bare Mo(110) versus amorphous Si3N4 with 4.3 NH2 and 4.3 NH per nm², initial uptake of Mo(CO)6 after the inhibitor trimethoxy(phenyl)silane (100 Pa; a full layer wherever it stays), precursor at 10 Pa; transition-state theory on r2SCAN+rVV10 (no better than guessing on published processes) (remark: this method missed its lab check on sticking probabilities; first steps on ideal surfaces, not a film's selectivity; one patch of a glass that a learned potential made; the slab has a lower form; this approach missed its lab check on selectivity; uptake on Mo(110) is rough); log10 of the uptake rate on Mo(110) over that on Si3N4 (150 °C) 11.8; log10 of the uptake rate on Mo(110) over that on Si3N4 (250 °C) 10.3; log10 of the uptake rate on Mo(110) over that on Si3N4 (350 °C) 9.3